Computed values

Within r²SCAN, AsCuIrO₆ in P3̄1c is found to have a Cu magnetic moment of 0.75 Bohr magnetons, an Ir magnetic moment of 0.74 Bohr magnetons and an O magnetic moment of 0.19 Bohr magnetons. Within r²SCAN, Fe2Ni3 in C2/m is found to have a real part of the dielectric constant at a wavelength of 633 nm of -5.6 and an imaginary part of the dielectric function at 633 nm of 29. Within r²SCAN+rVV10, MnTe₅Zn₄ in Cm is found to have a convex hull distance ΔE_hull of 11 meV/atom, a cohesive energy Ec of 2.80 eV/atom, a ρ of 5.53 g cm⁻³ and a formation energy with SOC of -0.521 eV/atom. AgAuSr₂ in P2₁/m was studied in r²SCAN, where its Sr-4d N(EF) per eV per Sr atom equals 0.72, its Ag-4d N(EF) per eV per Ag atom equals 0.027 and its Au-5d N(EF) per eV per Au atom equals 0.046. Within r²SCAN, Cu₃GeLa₂ in Fmmm is found to have an average Bader charge of La of 1.49 e, an average Bader charge of Cu of -0.62 e and an average Bader charge of Ge of -1.14 e. Within r²SCAN shifted to the HSE06 gap, Ag₂As₃ in C2/m is found to have a refractive index for 589 nm light polarised at an angle of 17° to the a-axis of 4.45, a nb(589 nm) of 4.57 and a principal index of refraction at λ = 589 nm with vibration direction 39° from c of 4.90. Within r²SCAN+rVV10, CsGaSnTe₃ in Cmcm is found to have a centre of gravity of the occupied Sn 5s states with respect to the Fermi energy of -5.94 eV, a Sn 5p orbital occupancy per atom of 1.9, a Te 5s orbital occupancy per atom of 1.7, a centre of gravity of the occupied Te 5s states with respect to the Fermi energy of -11.31 eV, a Te 5p orbital occupancy per atom of 4.5 and a centre of gravity of the occupied Te 5p states with respect to the Fermi energy of -2.72 eV. Within r²SCAN, Rh3Ga in Pmmn is found to have a spectral width of the hyperbolic regime of 0.00 eV and a mean ε2 over 800–2500 nm (interband only, no Drude term) of 67. Within r²SCAN, V6FeRh in Cmmm is found to have a real part of the dielectric constant at a wavelength of 633 nm of -9.3 and an imaginary part of the dielectric function at 633 nm of 32. Within r²SCAN, GeIr₄La₂P₃ in P4̄m2 is found to have a Bader volume averaged over La sites of 19.1 Å^3, a Bader volume averaged over Ir sites of 19.4 Å^3, a Bader volume averaged over Ge sites of 13.2 Å^3 and a Bader volume averaged over P sites of 14.8 Å^3. Within r²SCAN+SOC, Bi₂F₅O₃RbSe in P2₁/c is found to have a SOC-induced valence-band spin splitting of 0.00 meV, a valence-band spin-splitting strength αv of 0.00 eV Å, an energy separation of the spin-split conduction bands of 0.00 meV and a k-linear conduction-band spin-splitting coefficient of 0.00 eV Å. Nb₃Ni₅Sb₅ in C2 was studied in r²SCAN, where its Nb 4d orbital occupancy per atom equals 4.4, its VBM-referenced center of mass of the occupied Nb 4d partial DOS equals -2.66 eV, its Ni 3d orbital occupancy per atom equals 8.8, its VBM-referenced center of mass of the occupied Ni 3d partial DOS equals -2.32 eV, its Sb 5s orbital occupancy per atom equals 1.6 and its VBM-referenced center of mass of the occupied Sb 5s partial DOS equals -9.81 eV. Ca₃Sb₂ in Pnma was studied in r²SCAN+rVV10, where its G equals 24.9 GPa, its modulus of elasticity in tension equals 61.7 GPa, its ν equals 0.24, its ρ equals 3.80 g cm⁻³, its hydrostatic bulk modulus equals 38.9 GPa and its universal anisotropy factor AU equals 0.13. CaO₈P₂Si in C2/m was studied in r²SCAN shifted to the HSE06 gap, where its direct absorption edge (α = 1 μm⁻¹) equals 8.18 eV, its computed optical absorption onset relative to Eg equals 0.63 eV, its direct absorption edge (α = 10 μm⁻¹) equals 9.02 eV, its α_dir(589 nm) equals 0.00 per μm and its ideal solar cell efficiency η (thickness L = 0.5 μm, direct absorption) equals 0.0 %. Within r²SCAN, BiCa₂FeO₆ in C2/m is found to have a mean Fe spin moment together with the spin it induces in its surroundings of 4.84 Bohr magnetons. Within r²SCAN, CuFeS₄ in P2/m is found to have a formation energy of -0.30 eV/atom. Within r²SCAN, La₆Mg₂₃ in Fm3̄m is found to have a CIELAB lightness L* of 86, an a* of 1, a b* of 5 and a C* (CIELAB color) of 5. Within r²SCAN, Au₈GaY₂ in Immm is found to have a ħω_p of 4.90 eV, a r.m.s. Fermi speed of 7.24 ×10⁵ m/s, a ρλ of 16.0 ×10⁻¹⁶ Ω m², a lowest free-carrier plasma energy of 4.15 eV, a max. plasma freq. of 5.38 eV and a resistivity scaling figure of merit ρλ for the best axis of 13.6 ×10⁻¹⁶ Ω m². C₄H₂ClF₆N₃O in P1̄ was studied in r²SCAN+rVV10, where its N 2p orbital occupancy per atom equals 3.3, its VBM-referenced center of mass of the occupied N 2p partial DOS equals -5.23 eV, its Cl 3p orbital occupancy per atom equals 5.0, its VBM-referenced center of mass of the occupied Cl 3p partial DOS equals -3.43 eV, its F 2p orbital occupancy per atom equals 5.2 and its VBM-referenced center of mass of the occupied F 2p partial DOS equals -5.99 eV. Within r²SCAN, Ca2TiTaN4 in P2/m is found to have an imaginary dielectric function ε2 (interband only) at 0.5 eV of 1.0, an imaginary dielectric function ε2 (interband only) at 0.75 eV of 0.38, an imaginary dielectric function ε2 (interband only) at 1 eV of 0.23, an imaginary dielectric function ε2 (interband only) at 1.25 eV of 0.30, an imaginary dielectric function ε2 (interband only) at 1.5 eV of 0.67 and an imaginary dielectric function ε2 (interband only) at 2 eV of 0.60. Within r²SCAN, Ag₄AlY in F4̄3m is found to have a NN Ag–Ag separation of 2.74 angstrom, a dNN(Ag–Al) of 3.21 angstrom and a dNN(Y–Ag) of 3.21 angstrom. Within r²SCAN, Cr₄PdRh in F4̄3m is found to have an average Bader charge of Cr of 0.38 e, an average Bader charge of Rh of -0.79 e and an average Bader charge of Pd of -0.73 e. CaLaTe₂ in P6₃/mmc was studied in r²SCAN+rVV10, where its real part of the dielectric constant at a wavelength of 633 nm equals 5.3 and its imaginary part of the dielectric function at 633 nm equals 1.9. C8H12N2NiO4S in Pmc21 was studied in r²SCAN+rVV10, where its cell volume per atom equals 8.7 Å³/atom.